With LDA on r2SCAN+rVV10 geometries, we obtain for a substrate-free Hf0.5Zr0.5O2 film 6 cation layers thick, cut parallel to the (101) plane of the tetragonal P42/nmc crystal (hkl referred to a 3.6×3.6×5.2 Å cell, Hf/Zr alternating planes, clean surfaces, 2 Sm substituting Hf and 1 O vacancy per 45 Å², dopants in cation layer 2) (remark: the same calculation in r2SCAN+rVV10 missed its lab check; the doped film is only metastable with the dopants in the middle; includes a rearrangement of a face with the dopants in the middle) a segregation energy from the film's middle (negative if favorable) of -0.478 eV per Sm.

Calculations on a free-standing (-111) film of 6 cation layers cut from monoclinic (P21/c) HfO2 (bare, doped with 2 Sm for Hf and 1 O vacancy per 44 Å² cell, dopants in the second cation layer) with PBEsol on r2SCAN+rVV10 geometries (remark: the same calculation in r2SCAN+rVV10 missed its lab check; includes a move of the O vacancy to the surface) yield a segregation energy from the film's middle (negative if favorable) of -0.482 eV per Sm.

Calculations on a substrate-free ZrO2 film 6 cation layers thick, cut parallel to the (101) plane of the tetragonal P42/nmc crystal (Miller indices based on a 3.6 × 3.6 × 5.2 Å unit cell, unpassivated, 2 Sm_Zr + 1 V_O per 45 Å² cell, Sm in the first subsurface cation layer) with LDA on r2SCAN+rVV10 geometries (remark: the same calculation in r2SCAN+rVV10 missed its lab check; the doped film is only metastable with the dopants in the middle) yield a segregation energy from the film's middle (negative if favorable) of -0.380 eV per Sm.